First-principles data

compound, symmetry, case, theory, remark, result, experimental value
moissanite-6H (carborundum), -, -1.5% uniaxial deformation along [0001], DFT (PBE), -, hole eff. mass (directional harmonic avg.) 0.520 m0, "unstrained SiC (6H, P63mc): hole mass 1 m_e (single overall value)"
BeCdSSe, "P3m1, No. 156", "(0001)-plane biaxial strain: -2.25%, cell clamped out of plane", optB86b-vdW, -, hole eff. mass (directional harmonic avg.) 0.331 m0; energy relative to the unstrained structure 9.217 meV atom⁻¹; ⟨σ_∥⟩ (tension positive) -3.058 GPa, -
wurtzite boron nitride, -, -, PBE+D2, -, hole eff. mass (directional harmonic avg.) 0.698 m0, -
RbO, "P6_3/mmc, No. 194", -, revPBE+D3, doubtful: it relaxed to a cell whose proportions differ from the given one's by over 8%, hole eff. mass (directional harmonic avg.) 2.529 m0, -
ScInN2, "R3m, No. 160", -, r2SCAN+rVV10, -, hole eff. mass (directional harmonic avg.) 0.920 m0, -
caesium auride, "Pm-3m, No. 221", -, DFT (PBEsol), -, hole eff. mass (directional harmonic avg.) 0.137 m0, -
cristobalite-like germanium(IV) selenide, "I-42d, No. 122", -, DFT (PBEsol), -, hole eff. mass (directional harmonic avg.) 0.382 m0, -
Sc2GaN3, "Immm, No. 71", -, DFT (PBEsol), -, hole eff. mass (directional harmonic avg.) 0.441 m0; Hill shear modulus 128.5 GPa; polycrystalline Young's modulus (Hill) 320.9 GPa; Hill-averaged Poisson ratio 0.249; polycrystalline P-wave velocity 8.556 km s⁻¹, -
Al4P3N, "P-43m, No. 215", -, DFT (PBEsol), -, hole eff. mass (directional harmonic avg.) 0.400 m0; Hill shear modulus 54.92 GPa; polycrystalline Young's modulus (Hill) 140.1 GPa; frequency of the highest optical mode at Γ in the computed cell 517.3 1/cm; mixing enthalpy with respect to F-43m AlP and F-43m AlN 168.6 meV atom⁻¹; Hill-averaged Poisson ratio 0.276, -
InB3N4, "P-43m, No. 215", ε_biax = +0.75% in the (001) plane, GFN1-xTB (tight binding), -, hole eff. mass (directional harmonic avg.) 1.086 m0; energy relative to the unstrained structure 1.107 meV atom⁻¹; ⟨σ_∥⟩ (tension positive) 2.880 GPa, -
Cu3Al2GaO6, C2/m, -, DFT (LDA), doubtful, hole eff. mass (directional harmonic avg.) 1.697 m0, -
rutile SnO2, P42/mnm, -, vdW-DF-cx, doubtful: the gap is so narrow that the bands may be inverted, hole eff. mass (directional harmonic avg.) 1.483 m0, -
magnesia, -, -, DFT (PBEsol), -, hole eff. mass (directional harmonic avg.) 0.840 m0; Hill shear modulus 127.6 GPa; polycrystalline Young's modulus (Hill) 302.8 GPa; C11 300.1 GPa; C12 91.66 GPa, "shear modulus 130.8 GPa (periclase, 298 K), Young's modulus 300 GPa (298 K), C11 293 GPa (single crystal), C12 95.36 GPa (single crystal, 298 K)"
ZnSiN2, P3m1, +2% biaxial strain in the (0001) plane, PBE+D3(BJ), -, hole eff. mass (directional harmonic avg.) 0.656 m0; energy relative to the unstrained structure 9.999 meV atom⁻¹; ⟨σ_∥⟩ (tension positive) 7.358 GPa, -
cadmium(II) telluride, -, -, PBE+D3(BJ), -, hole eff. mass (directional harmonic avg.) 0.158 m0, hole mass 0.66 m_e (zincblende)
SrMg2N2, "P-3m1, No. 164", -, DFT (r2SCAN), -, hole eff. mass (directional harmonic avg.) 0.549 m0, -